First-principles data

With GGA-PBEsol, we obtain for a molybdenum dopant on a titanium site in cubic TiCoNiGa [F4̄3m] (1/8 substitution) a substitutional energy of 1.82 eV. Calculations on Te substituting for Se (site 1 of 2) in Cu3PSSe3 [Cm] (1 in 12) with r2SCAN+SOC (remark: doubtful: it includes the strain energy of another functional's geometry) yield a substitutional energy of 0.52 eV. With GGA-PBEsol, we obtain for an antimony dopant on a bismuth site (11-fold site) in a sheet of CuBi (1/16 substitution) a substitutional energy of 0.02 eV. Calculations on a tin dopant on an indium site (site 3 of 5) in triclinic In₅Ga₂P₇ [P1] (1/10 substitution) with PET-MAD-S 1.6 (machine-learned potential) yield a substitutional energy of 0.75 eV. With r2SCAN+rVV10, we obtain for a bismuth dopant on a tin site in cubic Ba₂ZrSnO₆ [Fm3̄m] (1/4 substitution) a substitutional energy of 3.69 eV. Calculations on a palladium dopant on a mercury site in cinnabar (HgS) (1/12 substitution) with DFT-LDA (remark: doubtful: it includes the strain energy of another functional's geometry) yield a substitutional energy of 0.50 eV. With GGA-PBEsol, we obtain for a magnesium dopant on a titanium site (site 1 of 2) in trigonal Ti₂Si₂MoC₅ [P3m1] (1/8 substitution) a substitutional energy of 2.23 eV. Calculations on a zirconium dopant on a scandium site (next to 10 In and 2 Sc) in triclinic Sc₃In₇ [P1̄] (1/9 substitution) with WC (remark: doubtful: it includes the strain energy of another functional's geometry) yield a substitutional energy of 0.23 eV.